* monoclinic HfO2(-111), initially bare, with O replaced by 2 Cl at 0.8 per nm², recoil ejection of HfCl2 from the surface, Hf at z_top − 1.77 Å (z_top = highest atom), HfCl2 kicked as one unit along the outward normal with its shared ligands, bonded to the surface via 5 Hf-O and 3 Cl-Hf, A = 1.31 nm², T = 0 K, 17.1 eV recoil, single trajectory, fragment = kicked atoms + ligands that went with them − any that came off: r²SCAN molecular dynamics (remark: may be off, as the trajectory didn't conserve energy well) magnetization inside the outgoing fragment's atomic spheres at 167.02 fs 0.00 μ_B, magnetization inside the outgoing fragment's atomic spheres at 238.08 fs 0.00 μ_B, magnetization inside the outgoing fragment's atomic spheres at 337.06 fs 0.00 μ_B, magnetization inside the outgoing fragment's atomic spheres at 457.06 fs 0.00 μ_B
* surface of amorphous InGaZnO4, initially bare, with 7.7 HCl per nm² added, recoil ejection of GaCl from the surface, kick along the outward normal to the group GaCl as a whole with ligands that it shared with its neighbours, which has 3 Ga-O, 1 Ga-Cl and 1 Cl-Zn bonds to the surface and whose Ga lies 4.11 Å below the highest atom, 1.16 nm² cell at 0 K, one trajectory after a recoil of 12.54 eV, the departing fragment being the kicked atoms with any ligands that hung on them, less any that have broken away: r²SCAN molecular dynamics (remark: may be off, as the trajectory didn't conserve energy well; a learned potential made the glass) magnetization inside the outgoing fragment's atomic spheres at 380.26 fs 0.00 μ_B, magnetization inside the outgoing fragment's atomic spheres at 441.58 fs 0.00 μ_B
* (100)-oriented Si slab with a 2×1 reconstruction and every dimer atom singly terminated by Cl, recoil ejection of SiCl from the surface, kick 50° from the outward normal at a random open azimuth to the group SiCl as a whole, which has 3 Si-Si bonds to the surface and whose Si lies 1.94 Å below the highest atom, 1.18 nm² cell at 0 K, one trajectory after a recoil of 8.587 eV, the departing fragment being the kicked atoms with any ligands that hung on them, less any that have broken away: r²SCAN molecular dynamics (remark: may be off, as the trajectory didn't conserve energy well) magnetization inside the outgoing fragment's atomic spheres at 17.38 fs 0.00 μ_B, magnetization inside the outgoing fragment's atomic spheres at 38.41 fs 0.00 μ_B, magnetization inside the outgoing fragment's atomic spheres at 80.35 fs 0.00 μ_B, magnetization inside the outgoing fragment's atomic spheres at 148.12 fs 0.00 μ_B, magnetization inside the outgoing fragment's atomic spheres at 271.34 fs 0.14 μ_B, magnetization inside the outgoing fragment's atomic spheres at 501.87 fs 0.01 μ_B
* initially bare α-quartz SiO2(0001), closed by siloxane bridges, then modified (added HF: 3.5 per nm²), recoil ejection of SiF(OH) from the surface, kick along the outward normal to the group SiF(OH) as a whole, which has 2 Si-O bonds to the surface and whose Si lies 2.08 Å below the highest atom, 1.44 nm² cell at 0 K, one trajectory after a recoil of 19.79 eV, the departing fragment being the kicked atoms with any ligands that hung on them, less any that have broken away: r²SCAN molecular dynamics magnetization inside the outgoing fragment's atomic spheres at 184.09 fs 0.00 μ_B
* bare MgO(100) modified by 2:1 F-for-O replacement (8.5/nm²), recoil ejection of MgF4 from the surface, kick along the outward normal to the group MgF4 as a whole with ligands that it shared with its neighbours, which has 1 Mg-O and 6 F-Mg bonds to the surface and whose Mg is outermost, 1.41 nm² cell at 0 K, one trajectory after a recoil of 11.25 eV, the departing fragment being the kicked atoms with any ligands that hung on them, less any that have broken away: r²SCAN molecular dynamics magnetization inside the outgoing fragment's atomic spheres at 12.87 fs 0.00 μ_B, magnetization inside the outgoing fragment's atomic spheres at 25.16 fs 0.00 μ_B, magnetization inside the outgoing fragment's atomic spheres at 42.96 fs 0.00 μ_B, magnetization inside the outgoing fragment's atomic spheres at 65.77 fs 0.00 μ_B, magnetization inside the outgoing fragment's atomic spheres at 95.77 fs 0.00 μ_B, magnetization inside the outgoing fragment's atomic spheres at 146.77 fs 0.00 μ_B